Computed values

Crystal & Space group & Case & Theory & V/N [Å³/atom] \\
\hline
Mg4Zn3CdIn4 & P-43m & - & PBEsol & 22.1 \\
Y$_{3}$Au$_{3}$Ag$_{3}$Al$_{2}$Ga & Imm2 & +3.6% uniaxial strain parallel to [001] & vdW-DF-cx & 19.3 \\
Sr2MgSb2 & Cmc21 & - & HSE06 & 34.2 \\
RhGaS & Pmn2$_{1}$ & - & PET-MAD-S 1.6 (machine-learned potential) & 16.2 \\